* CsMg4As3 (P4/mmm): r2SCAN meta-GGA (remark: without LO-TO splitting) ω_max(Γ) 315 cm⁻¹